Computed values

Compound & Symmetry & Functional & Calculated band gap [eV] \\
\hline
Sr3SSe2 & P-3m1 & DFT-PBEsol & 2.06 \\